DFT results

crystal  space group  theory  result
copper aluminum gallium oxide Cu2AlGa3O8  R-3m, no. 166  r2SCAN  average volume per atom 10.1 Å^3/atom
CMo2NTi2  Imm2, no. 44  HSE06  calculated energy band gap 0.00 eV